Calculated properties

With rev-vdW-DF2, we obtain for Hf(N(CH3)2)3Cp/HfN(100) (Hf/N termination) (remark: some starts fell apart, so it may be short-lived) a maximum C-C bond length within the adsorbate of 1.42 Å.
With rev-vdW-DF2, we obtain for Al(N(CH3)2)2Cp adsorbed on Al/Cu-terminated θ-CuAl2(101) (remark: the surface itself rearranges) a maximum C-C bond length within the adsorbate of 1.46 Å and an Al–C bond distance in the adsorbate of 2.17 Å.
With rev-vdW-DF2, we obtain for cyclo[CH2CH2CH2CH2CH2] adsorbed on Al-terminated Ni2Al3(10-11) a maximum C-C bond length within the adsorbate of 1.55 Å.
Calculations on Ti(CH3CH(CH3)O)4 adsorbed on Si-terminated C54-TiSi2(111) precovered with 7.7 Cl per nm² (supercell area of 1.82 nm²) with rev-vdW-DF2 (remark: the surface itself rearranges; an adsorbed state may be short-lived; may include a further rebuilding of the surface) yield a maximum C-C bond length within the adsorbate of 1.53 Å, a longest Ti-O bond length in the adsorbate of 1.82 Å and a longest C-O bond length in the adsorbate of 1.42 Å.
Calculations on Ni(iPr-dad)2 adsorbed on Ni/Si-terminated NiSi(111) precovered with 3.9 CH3 per nm² (1.54 nm² cell, iPr-dad: 1,4-diisopropyl-1,4-diazabutadiene) with rev-vdW-DF2 yield a maximum C-C bond length within the adsorbate of 1.53 Å, a longest Ni-N bond length in the adsorbate of 1.89 Å and a longest C-N bond length in the adsorbate of 1.47 Å.